DFT results

[HSE06 on r2SCAN geometries] amorphous InGaZnO_x (In/Ga/Zn molar ratio 3/1/1), Ga atom (bonded to 4 O at 1.82 to 1.89 Å) (the higher in coupling of 2 such), pristine, quenched model 8 (remark: such values missed their lab check; a learned potential made the glass): ⁷¹Ga QCC (C_Q) = 15.2 MHz
[PBEsol on HSE06 geometries] monoclinic hafnia (space group P21/c), oxygen-site vacancy adjacent to calcium substituting for hafnium, charge -1, spin 1/2, on the O site with 3 Hf at a mean 2.08 Å, about C1 symmetry, nucleus: Hf with 6 O at 2.03 to 2.22 Å, with the most spin (remark: hardly checked against measurements for such a metal; the orbital term is left out, and may be large; the isotropic part lacks core polarization): isotropic hyperfine coupling constant of ¹⁷⁷Hf = 212 MHz, dipolar ¹⁷⁷Hf hyperfine coupling constant T (A∥ = a_iso + 2T) = 14.9 MHz
[HSE06 on r2SCAN geometries] amorphous In-Ga mixed oxide with a molar In-to-Ga ratio of 3:1, O atom (bonded to 3 In and 1 Ga; 3.09 Å from the defect) at an O vacancy holding one H (charge +1; as H on metal; the missing O was bonded to 3 In and 1 Ga; nearest metals In at 2.1 Å, In at 2.1 Å, Ga at 2.4 Å, In at 2.6 Å and In at 3.6 Å) (remark: such values missed their lab check; a learned potential made the glass): electric quadrupole coupling constant C_Q of the O-17 nucleus = 2.83 MHz
[r²SCAN] amorphous InGaZnO_x (In/Ga/Zn molar ratio 1/1/2), O atom (bonded to 2 In and 1 Ga; 3.96 Å from the defect) at interstitial H (charge -1; as a hydroxyl; nearest metals Zn at 2.5 Å, Zn at 2.6 Å, Ga at 2.7 Å, In at 2.9 Å and Zn at 3.0 Å) (remark: such values missed their lab check; a learned potential made the glass; metals trap two of the electrons, and in HSE06 such forms are almost never as stable as charge +1; includes a lasting rearrangement of the glass): electric quadrupole coupling constant C_Q of the O-17 nucleus = 4.08 MHz, quadrupolar asymmetry = 0.68
[r²SCAN] silica (space group P42/mnm), rutile structure, uniaxial tensile stress along [110] (remark: not checked against measurements; approximate; only a few wavevectors were tested): σ_true at first loss of stability (by phonon softening) = 22.4 GPa, tensile engineering strain at first instability = 4.9 %
[r2SCAN on r2SCAN+rVV10 geometries] bare (10-10) facet of hexagonal wurtzite ZnO, Si atom (in Cl3Si; bonded to 3 Cl, and to Zn of the surface) of the adsorbed product of the step Si2Cl6 → SiCl3* + SiCl3* (SiCl3 = trichlorosilyl), coverage = 0.75/nm2 (remark: the product may have lower forms): Q_Bader of Si (ground state) = 1.88 e, Bader charge on core-ionised Si, counting the hole's positive charge = 1.43 e, number of electrons gained by the adsorbate on core-hole formation from Bader analysis, which overestimates the charge transfer = 0.43
[transition-state theory with Eckart tunneling on ωB97M-V//ωB97X-D3(BJ)] gas-phase abstraction Sc(Me-amd)Cp2 + CH3 → Sc(CH3NC(CH3)NCH2)Cp2 + CH4, Me-amd: N,N'-dimethylacetamidinate (remark: not checked against measurements): common logarithm of the limiting high-pressure reaction probability per collision at 100 °C = -8.7, common logarithm of the limiting high-pressure reaction probability per collision at 200 °C = -8.0, common logarithm of the limiting high-pressure reaction probability per collision at 300 °C = -7.5, common logarithm of the limiting high-pressure reaction probability per collision at 400 °C = -7.1
[PBEsol ΔSCF on r2SCAN+rVV10 geometries] bare bixbyite Y2O3(111), F atom (in F5Mo; bonded to Mo; F-Mo 1.84 Å; one of 3 alike) of reacted MoF6 (split into F5Mo (on O and Y) and F (on Y)), coverage 0.52 per nm² (remark: its lab check passed, but had no case like this; other products may be lower; less sure, as electrons probably drifted into a level that the hole pulls down): F 1s BE (vs. E_vac of the adsorbate-free surface, one-point calibration to experiment) = 690.15 eV
[RPBE] Ti diffusion along the coincidence interface of Mo(001) with TiN(001), coincidence-site match of 8:9 surface cells, θ = 45°, TiN strain -0.7%, -0.7% (remark: the same calculation in r2SCAN missed its lab check; an idealized interface): segregation energy referenced to the solute's lowest-energy site in bulk Mo (negative values favor segregation) = -0.26 eV
[HSE06-D3(BJ)//r2SCAN+rVV10] hydroxylated α-Al2O3(0001), with 5.1 terminal OH and 5.1 bridging OH per nm², reaction O-H* + ZrCl4 → O-ZrCl3* + HCl (first ligand exchange), 1.37 nm² cell (remark: not checked against measurements): ΔE_rxn (separated reactants → separated products) = -0.73 eV, reaction energy ΔE from non-interacting reactants to adsorbed products, desorption not included = -1.10 eV, energy of desorption of the volatile reaction product = 0.37 eV
[HSE] O-vacancy defect near the interface of an amorphous Y2O3 film on amorphous SiO2, depth 4.3 Å from interface 1 into amorphous Y2O3, site bonded to 3 Y, E_F at VBM(a-Y2O3), relative to gas-phase O2 molecules (remark: one site in one model; not checked against measurements): formation energy, charge state +1 = 2.06 eV, formation energy, charge state 0 = 6.33 eV
[DD-PBE0 on HSE06 geometries] germanium-I, copper on a lattice site, at the measured lattice, charge -1, spin 1, about C3v symmetry, nucleus: Ge with 4 Ge at 2.45 to 2.46 Å, 3.96 Å from the atom with the most spin, mean of 6 alike (remark: the ground state is unsure; probably depends on the cell's size; sensitive to the k-mesh): atomic spin population (Voronoi partitioning) = 0.041 electrons